Computed values

r2SCAN+D3(BJ) gives AlB3N4 (space group Imm2) (under an applied pressure of 1 GPa) (remark: doubtful) a hole mass (harmonic mean over directions) of 1.135 m_e.